| Compound | Symmetry | System | Theory | Remark | Result | lab value |
|---|---|---|---|---|---|---|
| WSeTe | - | two-dimensional structure | HSE06 hybrid DFT | doubtful | IP 4.9 eV | - |
| Ag$_2$TaNbO$_6$ | R-3 | - | PW91 | doubtful: it includes the strain energy of another functional's geometry | heat of formation -2.0 eV atom⁻¹ | - |
| Ga$_2$NP | R3m | under 9 GPa pressure | DFT (PBE) | - | mean density of states in a window of roughly ±0.2 eV centred on E$_F$ 0.072 states/eV per atom | - |
| Ge2Bi2Te5 | R3m | +2.25% biaxial strain in the (0001) plane, other dimensions held | rev-vdW-DF2 | - | average nearest-neighbor distance ⟨d$_{NN}$⟩ 3.008 Å; shortest bond length from Ge to its first coordination sphere 2.870 Å; maximum first-shell bond length around germanium 2.878 Å | - |
| Ca$_3$Mn$_4$BiO$_{12}$ | Pm | - | r2SCAN meta-GGA | - | magnetic moment 0.7 μB per atom | - |
| Tl2SnCl6 | Fm-3m | -2.4% biaxial strain in the (001) plane | DFT (PBEsol) | - | calculated electronic band gap 2.1 eV | - |
| SrMg$_2$ | I4/mmm | - | PET-OMAD-S (machine-learned potential) | - | heat of formation 0.0 eV atom⁻¹ | SrMg2 (Laves phase, P63/mmc): formation enthalpy = -21.3 kJ/mol |
| NbTi$_3$C$_4$ | Pmmm | (001) in-plane biaxial strain of +2.4% | DFT (PBEsol) | - | average volume per atom 11 A^3/atom | - |
| Ga4Al2P3Sb3 | P-4m2 | -1.2% uniaxial strain along [110] | GLLB-SC | - | calculated electronic band gap 0.7 eV | - |
| Zr$_2$Ag | I4/mmm | - | LAK | - | mean density of states in a window of roughly ±0.2 eV centred on E$_F$ 0.519 states/eV per atom; average Fermi velocity 4.501 10⁵ m/s | - |
| Fe$_2$Ni | I4/mmm | - | DFT-LDA | - | magnetic moment 1.9 μB per atom | - |
| orthorhombic tridymite (SiO$_2$) | C222$_1$ | (001) in-plane biaxial strain of -2% | DFT (PBE) | - | maximum first-shell bond length around silicon 1.626 Å; ε$_⊥$ (normal to the (001) plane) 0.060 % | - |